crystal  symmetry  theory  mixing energy relative to Sr$_4$SiGeO$_8$ and Ca$_4$SiGeO$_8$ in the F222 structure [meV per atom]
ordered SrCaSi$_{0.5}$Ge$_{0.5}$O$_4$  C2  BLYP+D3(BJ)  -3.188